DFT results

optB88-vdW gives a two-dimensional structure of monoclinic WTaS₂Se₂ (space group Cm, No. 8) (1-layer-thick film) a near-Fermi-level density of states (DOS, window half-width ≈ 0.2 eV) of 0.488 states/eV per atom. rMS-RPBEl gives a (010) surface slab of PbS₂ (~10 Å thick, outermost Pb replaced by Mn) a magnetic moment of 1.10 μ_B/atom.